Computed values

| formula | space group | case | theory | remark | result |
|---|---|---|---|---|---|
| hydroxylated α-cristobalite SiO2(101) (single silanols, 4.9 OH/nm²) | - | reaction O-H* + TiBr4 → O-TiBr3* + HBr (first ligand exchange), simulation box cross-sectional area: 1.63 nm2 | r²SCAN+rVV10 | not checked against measurements | adsorption energy E_ads of the reactant (negative = exothermic) -0.69 eV; ΔE from infinitely separated reactants to infinitely separated products -0.24 eV; energy of the adsorbed products relative to the separated reactants, prior to desorption -0.66 eV; desorption energy of the gaseous byproduct 0.43 eV |
| gas-phase ion-pair formation e⁻ + SeCl(NMe2) → SeCl⁻ + NMe2⁺ + e⁻ | - | - | PBE0-D3(BJ)//ωB97X-D3(BJ) | not checked against measurements; a ground state's spin is unsure; the ion is taken intact, though it has a lower isomer | thermochemical onset at 0 K 8.62 eV |
| non-crystalline In–Ga–Zn oxide with [In]:[Ga]:[Zn] = 4:2:3 | - | hydroxyl's O at interstitial H (charge -1; with two electrons trapped on metals) | LAK on r²SCAN geometries | such values missed their lab check; a learned potential made the glass; most sites may ionize in a larger cell; some sites include a lasting rearrangement of the glass; most sites are probably less stable than at charge +1 | mean absolute ¹⁷O NQCC (C_Q) for the 5 sites with a first coordination shell of 2 In and 1 Zn 5.41 MHz; size of the quadrupole coupling C_Q of ¹⁷O (mean over the 3 sites where it's bonded to 3 In) 5.43 MHz; mean absolute ¹⁷O NQCC (C_Q) for the 4 sites with a first coordination shell of 1 In and 2 Zn 5.59 MHz |
| bare Ru(0001) | - | reaction RuO4 → RuO3* + O* at a full inhibitor layer of acetylacetone (enol) (bound by Hacac → C5H7O2* + ½ H2; 2.5 per nm²), 1.57 nm² cell, gas at 10 Pa | transition-state theory on optB88-vdW//r²SCAN+rVV10 | not checked against measurements; the inhibitors move aside, over an unknown barrier; with estimated vibrations | log10 of the backward rate constant (s⁻¹) at 250 °C 2.9; log10 of the reactive sticking coefficient at 250 °C 0.0 |
| Pt | No. 225 | (111) intrinsic stacking fault | r2SCAN | rough | expansion normal to the fault plane 0.08 Å |
| HfO2:(Al,F) in the polar Pca2₁ phase, 3.12% cation-site Al and 1.56% anion-site F | - | zero external stress, one Hf31AlO63F SQS supercell, one domain, index 1 for the long axis and 3 for the polar axis, pointing along P relative to fluorite | HSE06 | not checked against measurements | elastic stiffness constant C44 95 GPa; elastic stiffness constant C55 83 GPa; elastic stiffness constant C66 126 GPa |
| dissociative attachment (e + CI → C⁻ + I, gas phase) | - | - | B2GP-PLYP-D3(BJ)//ωB97X-D3(BJ) | not checked against measurements | thermochemical onset at 0 K 1.41 eV |
| Cu-Al compound CuAl | No. 12 | Mg_Cu, 2a sublattice of Cu, cell setting with β = 125° | r2SCAN | not checked against measurements | formation energy relative to the most stable Mg site in the extreme Cu-rich limit, where a native defect has zero formation energy 1.34 eV; formation energy relative to the most stable Mg site in the extreme Al-rich limit, where a native defect has zero formation energy 0.44 eV; formation energy relative to the most stable Mg site, at the midpoint of the chemical potential range 0.89 eV |
| oxygen-vacancy–hydrogen complex near the amorphous SiO2/amorphous InGaZnO4 interface (model no. 2) | - | at a depth of 1.3 Å in amorphous InGaZnO4 from interface 2 | HISS | one site in one model; a lower structure may be missing; the passivant doesn't stay bonded at the defect; its depth differs with its charge; not checked against measurements | passivation reaction energy referenced to H2 molecules, with the Fermi level at mid-gap of amorphous InGaZnO4 (negative = exothermic) -2.64 eV |
| wurtzite AlN with Ca on 12.5% of the cation sites and Hf on 12.5% of the cation sites | - | stress-free, one quasi-random Al36Ca6Hf6N48 cell | r²SCAN+rVV10 | - | volumetric mass density 4.385 g/cm^3; effective polar phonon frequency perpendicular to c 588 cm^-1; effective IR-active phonon frequency for E ∥ c 509 cm^-1 |
| electron-induced cleavage of a free Pd(PF3)3 molecule into neutral Pd(PF3)2, the PF3⁺ fragment ion and 2 outgoing electrons | - | - | B2GP-PLYP-D3(BJ)//ωB97X-D3(BJ) | not checked against measurements | thermochemical onset at 0 K 12.36 eV |
| Si-N bond-breaking reaction in wet etching of silicon nitride by aqueous F⁻ (cluster model Si(NH2)F2-NHSiH3) | - | 1 M etchant, 3 more waters treated explicitly, associative channel | r²SCAN-D4/SMD//B3LYP-D4 | this method missed its lab check | relative Gibbs energy of intermediate 3 (adduct, 25 °C, separated reactants = 0) -23.6 kJ mol⁻¹; ΔG (separated reactants → TS4, Si–F bond forms, T = 25 °C) 11.3 kJ mol⁻¹; free energy of the adduct INT4 relative to the isolated reactants at 25 °C -23.7 kJ mol⁻¹; ΔG of the fifth intermediate (adduct) vs. separated reactants at 25 °C -3.7 kJ mol⁻¹; Gibbs energy of the sixth transition state relative to the separated reactants (H transfer, 25 °C) 0.1 kJ/mol; ΔG(INT6) vs. separated reactants (adduct, 25 °C) 5.3 kJ mol⁻¹ |